According to transition-state theory on r2SCAN+rVV10, the etch step (*O)3Si(OH) + HCl(g) → (*O)2SiCl(OH) + *OH (HCl breaking the Si-O back bond) on silylated a-SiO2 (OSiMe3: 2.1 nm⁻², OH: 2.1 nm⁻²) (Si site with initial Si-O bond lengths of 1.61, 1.61, 1.62 and 1.65 Å, cleavage of the 1.65 Å bond, 1.45 nm² surface cell) (remark: this method missed its lab check on barriers; one patch of a glass that a learned potential made; one site of one small amorphous model; the reference surface relaxed to a lower form) has a log10 of the rate of crossing the barrier in s⁻¹ (from the gas at 1 Torr, per free site, 25 °C) of -27.6, a log10 of the rate of crossing the barrier in s⁻¹ (from the gas at 1 Torr, per free site, 250 °C) of -14.8, a log10 of the rate of crossing the barrier in s⁻¹ (from the gas at 1 Torr, per free site, 600 °C) of -8.0, a log10 of the rate constant of crossing the barrier in s⁻¹ (from the adsorbed state, 25 °C) of -22.4, a log10 of the rate constant of crossing the barrier in s⁻¹ (from the adsorbed state, 250 °C) of -7.6 and a log10 of the rate constant of crossing the barrier in s⁻¹ (from the adsorbed state, 600 °C) of 0.2. At the transition-state theory on HSE06-D3(BJ)//r2SCAN+rVV10 level, the etch step (*Si)Ge(OH)3 + HF(g) → *SiH + GeF(OH)3(g) (HF breaking the last Ge-Si back bond) on (111)-oriented silicon in which every top surface atom carries one H atom (cell area 1.15 nm²) (remark: r2SCAN+rVV10 missed its lab check on barriers) shows a log10 of the rate of crossing the barrier in s⁻¹ (from the gas at 1 Torr, per free site, 25 °C) of -24.6, a log10 of the rate of crossing the barrier in s⁻¹ (from the gas at 1 Torr, per free site, 250 °C) of -13.3, a log10 of the rate of crossing the barrier in s⁻¹ (from the gas at 1 Torr, per free site, 600 °C) of -7.2, a log10 of the rate constant of crossing the barrier in s⁻¹ (from the adsorbed state, 25 °C) of -22.9, a log10 of the rate constant of crossing the barrier in s⁻¹ (from the adsorbed state, 250 °C) of -7.9 and a log10 of the rate constant of crossing the barrier in s⁻¹ (from the adsorbed state, 600 °C) of 0.1. At the transition-state theory on rev-vdW-DF2//r2SCAN+rVV10 level, the reaction AsH3(g) → AsH2* + H* (dissociative adsorption) at two bonded surface atoms (bare Ge and bare Ge) on otherwise H-passivated Si(110) surface (1.25 nm² supercell) (remark: r2SCAN+rVV10 missed its lab check on barriers) shows a log10 of the rate of crossing the barrier in s⁻¹ (from the gas at 1 Torr, per free site, 400 °C) of 1.4, a log10 of the rate of crossing the barrier in s⁻¹ (from the gas at 1 Torr, per free site, 600 °C) of 1.7, a log10 of the rate of crossing the barrier in s⁻¹ (from the gas at 1 Torr, per free site, 800 °C) of 1.9, a log10 of the rate of crossing the barrier in s⁻¹ (from the gas at 1 Torr, per free site, 1000 °C) of 2.1, a log10 of the rate constant of crossing the barrier in s⁻¹ (from the adsorbed state, 400 °C) of 8.3 and a log10 of the rate constant of crossing the barrier in s⁻¹ (from the adsorbed state, 600 °C) of 9.3.